| compound | space group | system | method | result |
|---|---|---|---|---|
| SnV₂ | I4/mmm, #139 | (110) face, 11.4 Å thick | r2SCAN | mean distance to the nearest neighbour 2.533 Å; distance between the film's outermost nuclei 9.969 Å; shortest distance between two atoms 2.372 Å |
| Pd8CuIn2 | - | (100) film, about 13 Å thick (on the ordered crystal's own axes), with Sn for the outermost In | PBEsol | mean distance to the nearest neighbour 2.655 Å; height between the outermost atoms 12.18 Å; distance from a replaced site to the nearest atom of the rest of the film 2.624 Å |
| ordered Cd₀.₈Zn₀.₂Se₀.₄Te₀.₆ | R3m, #160 | (112̄0) face, 4.4 Å thick | r2SCAN | mean distance to the nearest neighbour 2.601 Å; distance between the film's outermost nuclei 3.045 Å; shortest distance between two atoms 2.393 Å |
| ordered CdS₀.₂Se₀.₂Te₀.₆ | R3m, #160 | (112̄0) face, 8.9 Å thick | r2SCAN | mean distance to the nearest neighbour 2.653 Å; distance between the film's outermost nuclei 7.602 Å; shortest distance between two atoms 2.484 Å |
| TiNbMo2 | Fm-3m | (110) surface, 4.5 Å film | r2SCAN | mean distance to the nearest neighbour 2.609 Å; distance between the film's outermost nuclei 2.156 Å; shortest distance between two atoms 2.608 Å |
| PdPtSrO₆ | P312, #149 | (112̄0) face, 10.4 Å thick | r2SCAN | mean distance to the nearest neighbour 1.974 Å; distance between the film's outermost nuclei 9.931 Å; shortest distance between two atoms 1.816 Å |
| Rb2AuCuTe2 | - | (100) film, about 8 Å thick (on the ordered crystal's own axes), with Cs for the outermost Rb | PBEsol | mean distance to the nearest neighbour 2.909 Å; distance from a replaced site to the nearest atom of the rest of the film 3.736 Å |
| NiPdGeSi | Pmn2₁, #31 | (100) face, 5.0 Å thick | r2SCAN | mean distance to the nearest neighbour 2.318 Å; distance between the film's outermost nuclei 3.368 Å; shortest distance between two atoms 2.236 Å |
| NiCoFe | Pnma, #62 | (001) face, 11.2 Å thick | PBEsol | mean distance to the nearest neighbour 2.394 Å; distance between the film's outermost nuclei 9.710 Å; shortest distance between two atoms 2.350 Å |
| PbLa | I4₁/amd, #141 | (001) face, 16.6 Å thick | r2SCAN | mean distance to the nearest neighbour 3.360 Å; distance between the film's outermost nuclei 14.46 Å; shortest distance between two atoms 3.358 Å |
| AlIn₂Sb₃ | Imm2, #44 | (010) face, 13.6 Å thick | r2SCAN | mean distance to the nearest neighbour 2.735 Å; distance between the film's outermost nuclei 11.76 Å; shortest distance between two atoms 2.683 Å |
| Cs₃BAs₂ | C2/c, #15 | (110) face, 13.5 Å thick | HSE06 | mean distance to the nearest neighbour 2.673 Å; distance between the film's outermost nuclei 11.82 Å; shortest distance between two atoms 1.866 Å |
| GaFeV₂ | Ama2, #40 | (110) face, 7.5 Å thick | PBEsol | mean distance to the nearest neighbour 2.336 Å; distance between the film's outermost nuclei 6.351 Å; shortest distance between two atoms 2.210 Å |
| GaRbP | C2/m, #12 | (010) face, 7.9 Å thick | HSE06 | mean distance to the nearest neighbour 2.648 Å; distance between the film's outermost nuclei 7.120 Å; shortest distance between two atoms 2.285 Å |
| Al4AsSb3 | P3m1 | (11-20) surface, 8.5 Å film | HSE06 | mean distance to the nearest neighbour 2.562 Å; distance between the film's outermost nuclei 7.112 Å; shortest distance between two atoms 2.399 Å |
| AgRuTi₄ | P4/mmm, #123 | (110) face, 4.2 Å thick | r2SCAN | mean distance to the nearest neighbour 2.577 Å; distance between the film's outermost nuclei 2.003 Å; shortest distance between two atoms 2.466 Å |